| Formula | Space group | Case | Functional | Result |
|---|---|---|---|---|
| Ti2TaNbB8 | Pmmm | (100)-plane biaxial strain: +1.5% | PET-OMat-S (machine-learned potential) | energy difference ΔE with respect to the unstrained lattice 7.357 meV/atom; mean in-plane stress (negative in compression) 8.678 GPa |
| LiLaVAs2 | Pmmm | (100) in-plane biaxial strain of +3.6%, no out-of-plane cell relaxation | PET-OMat-S (machine-learned potential) | energy difference ΔE with respect to the unstrained lattice 21.56 meV/atom; mean in-plane stress (negative in compression) 4.466 GPa |
| 1T-SnSe2 | P-3m1 | -2.25% strain applied along the [1-100] axis | DFT (LDA) | energy difference ΔE with respect to the unstrained lattice 3.793 meV/atom; axial stress under uniaxial loading (tensile positive) -2.165 GPa |
| GeSi5N8 | Pm | (001) in-plane biaxial strain of +1.6%, no out-of-plane cell relaxation | GFN1-xTB (tight binding) | energy difference ΔE with respect to the unstrained lattice 7.752 meV/atom; mean in-plane stress (negative in compression) 6.454 GPa |